crystal, space group, system, functional, remark, magnitude of the Mg displacement from its lattice site for defect charge +1 [Å], "shortest Mg–O separation, defect charge 0 [Å]", magnitude of the Mg displacement from its lattice site for defect charge 0 [Å]
rutile SnO2, P42/mnm, Mg on Sn's site, DD-RSH-CAM, this charge state isn't settled, 0.19, 2.08, 0.02